First-principles data

Compound & Space group & Case & Functional & Median MFP of heat-carrying phonons [nm] & Median group velocity v$_g$ of the heat carriers [km s⁻¹] & Median phonon scattering time for heat-carrying modes [ps] \\
\hline
HfRuTe & F-43m & temp. 300 K & DFT-r2SCAN & 48 & 2.4 & 17 \\
La4Al2O9 & P21/c & at 300 K & DFT-r2SCAN & 33 & 2.8 & 11 \\
normal spinel Mg2SnO4 & Fd-3m & at 600 K & DFT-r2SCAN & 56 & 4.0 & 10 \\
Cd$_5$Te$_4$S & R3m & temp. 300 K & r²SCAN+rVV10 & 100 & 1.6 & 57 \\
LaCu$_3$S$_3$ & P-31m & temp. 300 K & DFT-r2SCAN & 19 & 2.3 & 7.7 \\
Sr$_2$Cr$_3$O$_8$ & P-1 & temp. 600 K & r²SCAN+U & 22 & 3.5 & 5.5 \\
KAu(IO3)4 & C2 & at 300 K & DFT-r2SCAN & 9.5 & 1.6 & 5.4 \\
zinc gallium selenide & P-42m & temp. 600 K & DFT-r2SCAN & 39 & 2.1 & 17 \\
RaZnAsF & P4/nmm & temp. 300 K & DFT-r2SCAN & 20 & 1.7 & 13 \\
PbCuAsO$_4$ & P-1 & temp. 600 K & DFT-r2SCAN & 9.6 & 1.7 & 5.0 \\
yttrium disulfide & P2$_1$/c & temp. 600 K & DFT-r2SCAN & 6.0 & 2.8 & 2.1 \\
InSbS$_4$ & P2/m & temp. 600 K & r²SCAN+rVV10 & 26 & 2.9 & 7.7 \\
Co$_{21}$Sn$_2$B$_6$ & Fm-3m & temp. 300 K & DFT-r2SCAN & 28 & 2.9 & 9.4 \\
Mg$_2$PN$_3$ & Cmc2$_1$ & temp. 300 K & DFT-r2SCAN & 110 & 5.4 & 18 \\
ZnMnCr2F8 & C2/m & at 300 K & r²SCAN+U & 9.6 & 2.6 & 3.4 \\
BaPdWO$_6$ & P312 & temp. 300 K & DFT-r2SCAN & 17 & 2.3 & 7.7 \\
SrCa$_5$Se$_6$ & C2/m & temp. 300 K & r²SCAN+rVV10 & 42 & 2.4 & 16 \\
ErSF & P4/nmm & at 600 K & DFT-r2SCAN & 9.1 & 2.7 & 3.1 \\
In2Te5(I) & Cc & at 600 K & r²SCAN+rVV10 & 9.5 & 1.2 & 8.8 \\
MnGaIrO$_6$ & C2/c & temp. 600 K & r²SCAN+U & 23 & 3.1 & 6.6 \\
Gd$_3$RuO$_7$ & Cmc2$_1$ & temp. 300 K & DFT-r2SCAN & 15 & 2.7 & 4.8 \\
CoGa$_3$ & P4$_2$/mnm & temp. 600 K & DFT-r2SCAN & 1.8 & 2.0 & 1.3 \\
low quartz (silica) & - & temp. 600 K & DFT-r2SCAN & 2.1 & 3.4 & 0.70 \\
YScW$_2$N$_6$ & C2/c & temp. 600 K & DFT-r2SCAN & 35 & 2.8 & 11 \\